Computed values

At the harmonic transition-state theory on rev-vdW-DF2 level, *Mo(NH2)Br + *H → *Mo(NH2) + *HBr over Mo/N-terminated β-phase Mo2N(001) (remark: this method missed its lab check on barriers; the program warned about an electronic state; the saddle is only one stage's, and another may be higher; DFT didn't follow the whole path) shows a log10 of the site-normalized forward rate constant in s⁻¹ at unit coverages, 200 °C of -14.8, a log10 of the site-normalized forward rate constant in s⁻¹ at unit coverages, 300 °C of -9.7 and a log10 of the site-normalized forward rate constant in s⁻¹ at unit coverages, 400 °C of -6.3.

At the harmonic transition-state theory on rev-vdW-DF2 level, the bond scission of adsorbed CH3CH2CH that gives CH3CH2C* and H* on cobalt (0001) (remark: this method missed its lab check on barriers) shows a log10 of the rate constant of the forward reaction in s⁻¹ at 200 °C of 12.9, a log10 of the rate constant of the forward reaction in s⁻¹ at 300 °C of 13.0, a log10 of the rate constant of the forward reaction in s⁻¹ at 400 °C of 13.0 and a lg(k_rev/s⁻¹) at 300 °C, site-normalised, unit coverages of 7.4.